Task: estimate the PBEsol result for the (10-10) surface plane of trigonal Sc2Ir3Ga (space group P-3m1) (film 7.6 angstroms in thickness).
Answer: near-Fermi-level density of states (DOS, window half-width ≈ 0.2 eV) 0.580 states/eV per atom

Task: estimate the LDA result for As substituting for O in ilmenite CdSnO3 (space group R-3) (1 in 24) (remark: doubtful: it includes the strain energy of another functional's geometry).
Answer: substitution energy 6.0 eV

Q: What does HSE06 give for rhombohedral HgZn2S2Se (space group R3m)?
A: The calculated maximum gap around the Fermi energy is 1.032 eV and the calculated occupied-unoccupied gap is 1.032 eV.

Q: What does EV93 give for a sheet of ScSbS3 (space group P21/m) (2 layers)?
A: The CBM effective mass is 0.64 m_e.

Task: estimate the HSE06 result for the (110) surface of MoO2 (space group Fm-3m) (8.7 Å film).
Answer: electron affinity 2.9 eV

Task: estimate the r²SCAN result for monoclinic BaLaSi2 (space group P21/m).
Answer: lattice constant a 4.666 Å, lattice parameter b 6.755 Å and lattice parameter c 7.782 Å

Q: What does r²SCAN+rVV10 give for orthorhombic ZrMoGe (space group Pnma)?
A: The average volume per atom is 17 Å3/atom.

Task: estimate the BEEF-vdW result for Zn substituting for Mg (4-fold site) in Mg9Si5 (space group P63/m) (1 in 18).
Answer: substitution energy 0.3 eV

Q: What does r²SCAN+SOC give for the (010) surface plane of monoclinic LaPd2Sn2 (space group C2/m) (film 3.4 angstroms in thickness)?
A: The electron work function is 4.0 eV.

Task: estimate the PBEsol result for Zr substituting for Ti in TiPtGa (space group P63/mmc) (1 in 12).
Answer: near-Fermi-level density of states (DOS, window half-width ≈ 0.4 eV) 0.639 states/eV per atom

Task: estimate the HSE06 result for the (10-10) surface plane of hexagonal Ti2ZnAl3 (space group P63/mmc) (film 13.3 angstroms in thickness).
Answer: near-Fermi-level density of states (DOS, window half-width ≈ 0.2 eV) 0.472 states/eV per atom

Q: What does LDA give for the (110) surface of Zr4TiZn5 (space group P4/mmm) (4.6 Å film) (remark: doubtful: it includes the strain energy of another functional's geometry)?
A: The surface energy γ is 2.0 J/m^2.

Q: What does HSE06 give for Li_Pd (14-fold site) in hexagonal Pd5AuIn3 (space group P63/mcm) (sublattice concentration 1/20)?
A: The near-Fermi-level density of states (DOS, window half-width ≈ 0.4 eV) is 0.289 states/eV per atom.

Task: estimate the PET-MAD-S 1.6 (machine-learned potential) result for Zr3CP (space group Cmcm) (remark: without LO-TO splitting).
Answer: ω_max(Γ) 604 1/cm

Task: estimate the r²SCAN result for the (110) surface plane of tetragonal ordered Hf1.5Zr0.5Rh (space group P4/mmm) (film 4.6 angstroms in thickness).
Answer: surface energy γ 1.7 J/m^2

Q: What does MS1 give for monoclinic GdGa3O6 (space group C2/m)?
A: The total magnetic moment per atom is 0.7 μB per atom.

Q: What does HSE06 give for tetragonal ScTe (space group P4/nmm) (remark: doubtful: it includes the strain energy of another functional's geometry)?
A: The formation energy is -1.3 eV per atom.

Q: What does r²SCAN give for Zn substituting for Ga in SrGaSi (space group P-6m2) (1 in 8)?
A: The substitution energy is -0.1 eV.

Task: estimate the HSE06 result for the (100) surface plane of tetragonal CaRuRhC2 (space group I-4m2) (film 3.7 angstroms in thickness) (remark: doubtful: it includes the strain energy of another functional's geometry).
Answer: surface energy γ 1.2 J/m^2

Q: What does PBEsol give for monoclinic Ta5Mo2 (space group C2/m)?
A: The lowest q = 0 optical phonon frequency ν_opt (minus sign if imaginary) is 93.75 1/cm.

Task: estimate the r²SCAN result for rhombohedral Mg7Sc7PSe13 (space group R3).
Answer: lattice constant a 9.988 Å and lattice parameter c 19.98 Å

Task: estimate the r²SCAN result for tetragonal YRhP (space group I41md).
Answer: near-Fermi-level density of states (DOS, window half-width ≈ 0.4 eV) 0.495 states/eV per atom

Task: estimate the HSE12 result for trigonal YPtSn (space group P31m).
Answer: near-Fermi-level density of states (DOS, window half-width ≈ 0.4 eV) 0.243 states/eV per atom

Q: What does LAK give for the (10-10) surface plane of hexagonal NaICl2 (space group P63/mmc) (film 11.4 angstroms in thickness) (remark: doubtful: it includes the strain energy of another functional's geometry)?
A: The surface energy γ is 0.1 J/m^2.

Task: estimate the PBEsol+DMFT result for the (100) surface plane of tetragonal YCo2Ge2 (space group P4/nmm) (film 4.0 angstroms in thickness).
Answer: long-time d-shell moment in the paramagnet (maximum over sites) 0.335 Bohr magnetons, largest equal-time local magnetic moment of any d shell 1.469 Bohr magnetons and mass enhancement factor 1.468

Q: What does PBEsol give for the (11-20) surface plane of trigonal MgCuAs (space group P3m1) (film 4.1 angstroms in thickness)?
A: The electron affinity is 4.1 eV.

Q: What does r²SCAN give for hexagonal TaW2 (space group P63/mmc)?
A: The lattice constant a is 5.282 Å, the lattice parameter c is 8.604 Å, the ρ_calc is 17.53 g/cm³, the average nearest-neighbor distance is 2.745 Å and the mean interatomic distance between tantalum and its 16 nearest neighbouring atoms is 3.126 Å.

Q: What does MS-B86bl give for the (001) surface plane of monoclinic Zr2Ti2C3 (space group C2/m) (film 15.8 angstroms in thickness)?
A: The electron work function is 3.2 eV.

Q: What does PBEsol give for V_Ir× (next to 12 Ir) in cubic Ir7Zn (space group Fm-3m) (calculated in a cell of 32 atoms)?
A: The near-Fermi-level density of states (DOS, window half-width ≈ 0.4 eV) is 0.840 states/eV per atom.

Q: What does PBEsol give for the (010) surface plane of monoclinic KZrSe2F (space group P21/m) (film 3.8 angstroms in thickness)?
A: The ionisation energy is 6.0 eV.

Task: estimate the r²SCAN result for In_Mg in cubic MgRh2 (space group Fd-3m) (sublattice concentration 1/8).
Answer: near-Fermi-level density of states (DOS, window half-width ≈ 0.4 eV) 0.893 states/eV per atom

Task: estimate the MACE-MPA-0 (machine-learned potential) result for rhombohedral ZnSnSbBi (space group R3m).
Answer: formation energy 0.0 eV per atom